First-principles data

G0W0 with the Wannier-Mott model (from r²SCAN) run on Li2CuGaP2 [P-4m2, no. 115] (remark: with the Wannier-Mott model standing in for that equation) finished: calculated optical bandgap at the G0W0/BSE level = 1.21 eV
r²SCAN with spin-orbit coupling run on Ga2AsP [P3m1, no. 156] finished: r2SCAN valence-band split-off energy = 0.237 eV, VB-edge spin splitting Δ_v from r2SCAN = 0.000 meV, Rashba spin-orbit coupling strength at the top of the valence band in r2SCAN = 0.00 eV Å, conduction-band-edge spin splitting calculated with r²SCAN = 0.000 meV, Rashba parameter at the conduction band minimum (r2SCAN) = 0.00 eV Å